PET-OMat-S (machine-learned potential) gives AlIr2YZr in I-4m2 (+2.4% uniaxial strain along [001]) an energy relative to the unstrained cell of 4.746 meV/atom and a uniaxial stress, positive in tension of 3.260 GPa.